First-principles data

We ran r2SCAN+rVV10 on titanium monosulfide (P-6m2) (+0.8% (11-20) biaxial strain) and found that its density of states N(E) averaged over approximately E_F ± 0.2 eV is 0.161 states/eV per atom and its Fermi-surface average of v_F is 2.389 10⁵ m/s. We ran rev-vdW-DF2 on Mo4Ag (I4/m) and found that its density of states N(E) averaged over approximately E_F ± 0.2 eV is 0.950 states/eV per atom. When YNi2P2 (Fddd) (on the lattice of YNi2B2) is calculated with BEEF-vdW, the density of states N(E) averaged over approximately E_F ± 0.2 eV is 0.425 states/eV per atom. When Pt4NiCu3 (P4/mmm) (-1.5% uniaxial deformation along [100]) is calculated with DFT (r2SCAN), the density of states N(E) averaged over approximately E_F ± 0.2 eV is 0.651 states/eV per atom, the spin polarisation of the electronic states near the Fermi level is -34.37 %, the maximum local spin moment is 1.089 μ_B, the energy difference ΔE with respect to the unstrained lattice is 1.315 meV per atom and the applied uniaxial stress (σ > 0 for tension) is -2.059 GPa.